Computed values

With r2SCAN, we obtain for γ-Ni (ferromagnetic (111) planes stacked antiferromagnetically) (remark: doubtful: it includes the strain energy of another functional's geometry) an energy with respect to the ferromagnetically initialized state of 88.70 meV per Ni atom.
Calculations on trirutile NiTa₂O₆ (ferromagnetic (001) planes stacked antiferromagnetically) with PBE (remark: doubtful: it includes the strain energy of another functional's geometry) yield an energy with respect to the ferromagnetically initialized state of 2.58 meV per Ni atom.